- O5TaV (P2_1/c), vanadium-on-Ta antisite defect, 4e (0.06, 0.25, 0.36): HSE (0/1-) defect level above the top of the valence band 2.08 eV, (0/1-) defect level below the bottom of the conduction band 1.53 eV, (1-/2-) defect level above the top of the valence band 2.85 eV, (1-/2-) defect level below the bottom of the conduction band 0.75 eV
- wurtzite AlN (P63mc), C on N's site next to Y on Al's site: PBE0 (3+/0) defect level above the top of the valence band 1.00 eV, (0/1-) defect level above the top of the valence band 2.86 eV
- HgMg2Se4Zn (I-42m), interstitial H atom: r2SCAN+rVV10 with HSE06 band edges (1+/1-) defect level above the top of the valence band 1.75 eV, (1+/1-) defect level below the bottom of the conduction band 0.38 eV
- BaCuScS3 (Cmcm), Mg on Sc's site: HSE (0/1-) defect level above the top of the valence band 0.03 eV, (0/1-) defect level below the bottom of the conduction band 1.74 eV
- AsO5Sb (P2_12_12_1), Mo at the As position: DD-RSH-CAM (remark: further charges may be stable) (1+/0) defect level above the top of the valence band 4.60 eV, (1+/0) defect level below the bottom of the conduction band 1.70 eV
- rutile germanium dioxide, complex of an O vacancy and N at the O position: HSE (2+/1+) defect level above the top of the valence band 1.25 eV, (2+/1+) defect level below the bottom of the conduction band 2.49 eV, (1+/1-) defect level above the top of the valence band 3.15 eV, (1+/1-) defect level below the bottom of the conduction band 0.59 eV
- HfZrO4 (Pc), Mg on Hf's site next to W on Hf's site, an ordered alloy: r²SCAN (remark: some electrons of Mg_Hf–W_Hf(-5) may be the host's own; Mg_Hf–W_Hf(-5) may not be converged) (3-/5-) defect level above the top of the valence band 4.40 eV
- LiAg2PS4 (I-42m), interstitial H: HSE (1+/1-) defect level above the top of the valence band 1.39 eV, (1+/1-) defect level below the bottom of the conduction band 1.37 eV